Simulation summary

Compound  Symmetry  Theory  Result
FeCrBr4  No. 43  r²SCAN+U+rVV10  ρ 4.63 g cm⁻³; signed distance to the hull of all other phases (positive above) 44 meV/atom
ThC9  P-3m1  r²SCAN+rVV10  ρ 5.54 g cm⁻³; signed distance to the hull of all other phases (positive above) 96 meV/atom; crystal binding energy relative to isolated atoms 7.61 eV per atom; density of states at the Fermi level 0.19 per eV per atom